- monoclinic ZrO2, Mg replacing Zr neighboring Ti replacing Zr, charge -1, spin 1/2, about C1 symmetry, nucleus: Ti with 7 O at 1.78 to 2.51 Å, part of the defect, 4.22 Å from the atom with the most spin: HSE06 (remark: not checked against measurements; this charge is never the stable one) e²qQ/h of ⁴⁷Ti 21.1 MHz, EFG asymmetry parameter η 0.86
- bare Au(111), ordered monolayer of the sulfonic acid C10H5F17O3S (R-SO3H → RSO3* + ½ H2, R = 1H,1H,2H,2H-perfluorodecyl), 2.29 molecules per nm², 1 per cell: rev-vdW-DF2 (remark: without the herringbone reconstruction) tail gauche bond count 0 per cell, average number of bonds anchoring the adsorbate to the surface 3 per molecule, average adsorbate–substrate bond length d(O–Au) 2.42 Å
- In-Ga-Zn oxide (amorphous, 1:3:6 metal atomic ratio), O atom (bonded to 1 Ga and 2 Zn; 3.93 Å from the defect) at interstitial H (charge -1; as a hydroxyl; nearest metals Zn at 2.4 Å, Ga at 2.4 Å, Ga at 2.6 Å, Ga at 2.8 Å and Zn at 3.1 Å): r2SCAN (remark: such values missed their lab check; a learned potential made the glass; metals trap two of the electrons, and in HSE06 such forms are almost never as stable as charge +1) ¹⁷O quadrupolar coupling constant C_Q 5.06 MHz, EFG asymmetry parameter η 0.29
- reaction Hf(cyclo[CCHCHCHCH])Cl* → HfCl* + cyclo[CCHCHCHCH]* on Hf/N-terminated HfN(100): r2SCAN+rVV10//rev-vdW-DF2 (remark: this method puts whole depositions too far uphill) reaction energy for separately adsorbed reactants and products 1.75 eV
- Hf(NMe2)4 adsorbed on bare diamond(100), with symmetric dimers (2×1), coverage 0.99 per nm², intact: r2SCAN+rVV10 (remark: this method missed its lab check; partly dissociated, with a bond stretched by over 18%; at best metastable, as a reacted form is lower in r2SCAN+rVV10) ΔE_ads (negative means binding) -3.31 eV
- CuAu-I ordered InGaAs2, Si replacing In neighboring Zn replacing Ga, In and Ga in alternate (001) planes (the real alloy is mostly random), charge 0, C1 symmetry: RPBE at r2SCAN's lattice average Si–As bond length (4 bonds of the defect Si, 64-site supercell, single k-point) 2.413 Å
- V_As centre in the near-interface region of Al2O3 on cation-terminated In0.5Ga0.5As(001), 4.9 Å into the In0.5Ga0.5As from interface 1, the upper cation-terminated (001) face of In0.5Ga0.5As against Al2O3, at a site bonded to 2 Ga + 2 In: HSE06 (remark: one site in one model) total spin magnetisation in charge state +2 1 Bohr magnetons, d_min(In–In) across the vacancy, q = +2 3.97 Å, largest atomic Hirshfeld spin population, on In, charge state +2 0.33 Bohr magnetons
- anatase TiO2, F replacing O neighboring N replacing O, charge +1, spin 1/2, about Cs symmetry, nucleus: O with 3 Ti at 1.92 to 2.00 Å, 3.05 Å from the atom with the most spin, mean of 2 alike: HSE06 (remark: this charge is never the stable one) ¹⁷O hyperfine coupling (A_xx + A_yy + A_zz)/3 -2.41 MHz, ¹⁷O dipolar hyperfine coupling T (A∥ = a_iso + 2T) -2.13 MHz, oxygen-17 quadrupole coupling constant (QCC) 1.28 MHz, EFG asymmetry parameter η 0.66, Voronoi spin population of the atom 0.013 electrons, p contribution to the site's PAW-sphere spin magnetisation 0.010 electrons
- 3C-SiC (F-43m, No. 216), C-on-Si antisite neighboring O replacing C, 3C polytype, charge +1, spin 1/2, about C3v symmetry, nucleus: C with 4 Si at 1.88 to 1.89 Å, 4.4 Å from the atom with the most spin, mean of 3 alike: r2SCAN on HSE06 geometries (remark: in a test radical the isotropic part was over 25% off the all-electron value) isotropic HFCC for ¹³C 24.2 MHz, dipolar part of the ¹³C hyperfine interaction, (A∥ − A_iso)/2 0.98 MHz
- parallel MgBr2 (top)/SnSe2 (bottom) bilayer along the AbC AbC → AbC BcA sliding path, sites lettered from the bottom, anions in capitals, strained to a common lattice: optB86b-vdW (remark: not checked against measurements) a 3.829 Å, change in the electrostatic potential step (top vacuum minus bottom vacuum) -29.6 mV, switchable 2D polarization (half the absolute change in out-of-plane dipole moment per unit area) 0.131 pC/m
- amorphous In-Ga-Zn oxide (In:Ga:Zn = 4:1:1), O atom (bonded to 3 In; 3.92 Å from the defect) at an O vacancy holding one H (charge +1; as H on metal; the missing O was bonded to 4 In; nearest metals In at 2.1 Å, In at 2.3 Å, In at 2.5 Å, In at 2.6 Å and Ga at 3.3 Å): r2SCAN (remark: such values missed their lab check; a learned potential made the glass) ¹⁷O quadrupolar coupling constant C_Q 4.08 MHz, EFG asymmetry parameter η 0.42
- amorphous InGaZnO4 slab bearing 6.9 OH per square nanometer of surface, band of the O-H stretch of hydrogen-bonded OH bonded to two Zn (one mode per cell) at the reacting site before the step O-H* + O-SiH2(NHtBu)* → (O)2SiH2* + tBuNH2 (earlier: SiH2(NHtBu)2 binds at O-H and loses NHtBu as tBuNH2), 1.2 nm² cell: PBEsol (remark: not checked against measurements; one small patch, and a learned potential made the glass) per-cell infrared absorption intensity for light polarized normal to the surface 25 km/mol
- reaction 2 Ni(Me-amd)2(g) + SiH3CH3(g) → Ni2Si(s) + 4 CH3NC(CH3)NCH2(g) + 7/2 H2(g) + CH3(g), Me-amd: N,N'-dimethylacetamidinate: ωB97M(2) with measured sublimation enthalpies and rev-vdW-DF2's formation energy of the solid (remark: the same calculation in ωB97M-V missed its lab check) enthalpy change of the reaction at 298 K 4.92 eV
- Ge, vanadium interstitial, at the measured lattice, charge +2, spin 3/2, about Td symmetry, nucleus: V with 10 Ge at 2.58 to 2.86 Å, part of the defect and with the most spin: HSE06 (remark: transition-metal guests' couplings missed their lab check; the orbital term is left out, and may be large) A_iso(⁵¹V) -74.8 MHz, axial anisotropy (A_∥ − A_iso)/2 of the ⁵¹V hyperfine tensor 0.00 MHz
- O vacancy near the a-SiO2/monolayer-MoS2 interface, 4.1 Å into the amorphous SiO2 from interface 1, at a site bonded to 2 Si: HISS (remark: one site in one model; includes a wider rearrangement of the stack; the same calculation in HSE06 missed its lab check) effective U for charge state +1 -2.76 eV
- a-HfO2-coated a-InGaZnO4, Hf atom (bonded to 5 O at 2.05 to 2.12 Å; 2.1 Å from the defect's centre; 1.3 Å into the amorphous HfO2 from the interface) at an O vacancy (charge 0; 1.8 Å into the amorphous HfO2 from the interface) in a stack: r2SCAN ΔSCF on HSE06 geometries (remark: atoms' shifts narrowly missed their lab check; one small model of the interface; this charge may be bound only by the small cell; the frozen core made Hf's shifts 21% too large in test molecules) E_B − ⟨E_B⟩ for Hf 4f (average taken inside the amorphous HfO2 without the defect) -0.57 eV